## Sc$_4$MoAl$_3$ (space group I4/mmm), neutral scandium vacancy ($\mathrm{V_{Sc}}$), vs. pure elements, 32 atoms/cell
r2SCAN results
E$_{form}$: 3.10 eV

## LaPdGa (space group P$\bar{6}$2m), (10$\bar{1}$0) slab, thickness t = 18.6 Å
r2SCAN results
surface formation energy: 1.11 J/m²

## oP10-CrB$_4$, (001) slab, thickness t = 7.1 Å
r²SCAN+rVV10 results
vacuum work function: 4.82 eV

## Y$_3$CuAl$_5$ (space group P$\bar{6}$2m), (10$\bar{1}$0) slab, thickness t = 18.1 Å
HSE06 results
calculated band gap: 0.00 eV

## Y2HfRh2 (space group P4/mbm), (100) surface, 6.9 Å film
MACE-MPA-0 (machine-learned potential) results
surface formation energy: 1.40 J/m²

## HfIrRh2 (space group P4/mmm), neutral Rh-on-Hf antisite, 32-atom cell
r2SCAN results
average outward displacement of the defect's nearest neighbors: -0.064 Å
largest host-atom relaxation distance: 0.076 Å

## SrNi2As2O8 (space group R-3), neutral O vacancy (4-fold site), 52-atom cell, from the pure elements
HSE06 results
remark: doubtful: it includes the strain energy of another functional's geometry
E$_{form}$: 1.93 eV

## Sc$_3$Pd$_4$Ag (space group R$\bar{3}$m)
r²SCAN+rVV10 results
N(E) within ~0.4 eV of E$_F$: 0.561 states/eV per atom

## CrGe$_2$F$_6$ (space group P$\bar{1}$)
HSE06+SOC results
magnetic moment per atom: 0.44 μ_B/atom

## La$_2$AgAs (space group Cmcm), (001) slab, thickness t = 8.8 Å
PBEsol results
vacuum work function: 3.09 eV

## CdSn$_4$Te$_5$ (space group I4/mmm), (100) slab, thickness t = 8.8 Å
PBEsol results
calculated E$_g$^dir: 0.515 eV

## Ta4Pt4SiGe3 (space group Cm)
PBEsol results
N(E) within ~0.4 eV of E$_F$: 0.351 states/eV per atom
isotropic shear modulus μ (Hill approximation): 80.73 GPa
Young's modulus (Voigt–Reuss–Hill average): 214.1 GPa
Γ-point frequency of the computational cell's topmost phonon branch: 360.2 cm⁻¹
enthalpy of mixing ΔH$_{mix}$ from the P21/m end members TaPtGe and TaPtSi: 5.410 meV/atom
VRH Poisson's ratio: 0.326